- R-type WSi2N4 bilayer with AbBcBbA BcCaCcB stacking, notation starts at the bottom, capitals mark anions, subject to a perpendicular field D/ε0, positive when directed upward, structure kept fixed, step is the potential change from the lower vacuum to the upper, net of the bare applied-field drop: HSE06 on r2SCAN+rVV10 geometries (remark: not checked against measurements) dipole potential step at E_ext = -2 V/nm -2899.5 mV, dipole potential step at E_ext = 0 V/nm 129.3 mV, dipole potential step at E_ext = 2 V/nm 3158.7 mV
- 3-layer WSe2 with AbA CaC AbA stacking, notation starts at the bottom, capitals mark anions, subject to a perpendicular field D/ε0, positive when directed upward, structure kept fixed, step is the potential change from the lower vacuum to the upper, net of the bare applied-field drop: HSE06 on r2SCAN+rVV10 geometries (remark: not checked against measurements) dipole potential step at E_ext = -2 V/nm -3300.7 mV, dipole potential step at E_ext = 0 V/nm 0.0 mV, dipole potential step at E_ext = 2 V/nm 3300.7 mV
- 3-layer WS2 with AbA CaC AbA stacking, notation starts at the bottom, capitals mark anions, subject to a perpendicular field D/ε0, positive when directed upward, structure kept fixed, step is the potential change from the lower vacuum to the upper, net of the bare applied-field drop: HSE06 on r2SCAN+rVV10 geometries (remark: not checked against measurements) dipole potential step at E_ext = -2 V/nm -3024.4 mV, dipole potential step at E_ext = 0 V/nm 0.0 mV, dipole potential step at E_ext = 2 V/nm 3024.3 mV
- 4-layer stack of H-MoTe2 in AbA BcB AbA BcB stacking, notation starts at the bottom, capitals mark anions, subject to a perpendicular field D/ε0, positive when directed upward, structure kept fixed, step is the potential change from the lower vacuum to the upper, net of the bare applied-field drop: rev-vdW-DF2 (remark: not checked against measurements) dipole potential step at E_ext = -2 V/nm -5177.7 mV, dipole potential step at E_ext = -1 V/nm -2617.6 mV, dipole potential step at E_ext = -0.4 V/nm -1082.0 mV, dipole potential step at E_ext = 0 V/nm -58.2 mV, dipole potential step at E_ext = 0.4 V/nm 965.9 mV, dipole potential step at E_ext = 1 V/nm 2501.6 mV
- parallel-stacked WS2-on-MoS2 heterobilayer in the AbA CaC configuration, sites lettered from the bottom, anions in capitals, strained to a common lattice, in an applied vertical field D/ε0, positive upward, atoms held fixed, steps are vacuum above minus below, without the applied field's own drop: rev-vdW-DF2 (remark: not checked against measurements) dipole potential step at E_ext = -2 V/nm -1982.7 mV, dipole potential step at E_ext = -1 V/nm -942.3 mV, dipole potential step at E_ext = -0.4 V/nm -318.2 mV, dipole potential step at E_ext = 0 V/nm 97.9 mV, dipole potential step at E_ext = 0.4 V/nm 514.1 mV, dipole potential step at E_ext = 1 V/nm 1138.3 mV
- monolayer MoSe2 on monolayer WSe2 in the antiparallel AbA CbC configuration, sites lettered from the bottom, anions in capitals, strained to a common lattice, in an applied vertical field D/ε0, positive upward, atoms held fixed, steps are vacuum above minus below, without the applied field's own drop: rev-vdW-DF2 (remark: not checked against measurements) dipole potential step at E_ext = -2 V/nm -2313.5 mV, dipole potential step at E_ext = -1 V/nm -1176.1 mV, dipole potential step at E_ext = -0.4 V/nm -493.4 mV, dipole potential step at E_ext = 0 V/nm -38.9 mV, dipole potential step at E_ext = 0.4 V/nm 415.8 mV, dipole potential step at E_ext = 1 V/nm 1097.8 mV
- bilayer SnS2 (antiparallel, AbC AcB stacking), notation starts at the bottom, capitals mark anions, subject to a perpendicular field D/ε0, positive when directed upward, structure kept fixed, step is the potential change from the lower vacuum to the upper, net of the bare applied-field drop: rev-vdW-DF2 (remark: not checked against measurements) dipole potential step at E_ext = -2 V/nm -1949.9 mV, dipole potential step at E_ext = -1 V/nm -965.3 mV, dipole potential step at E_ext = -0.4 V/nm -374.9 mV, dipole potential step at E_ext = 0 V/nm 18.7 mV, dipole potential step at E_ext = 0.4 V/nm 412.4 mV, dipole potential step at E_ext = 1 V/nm 1002.9 mV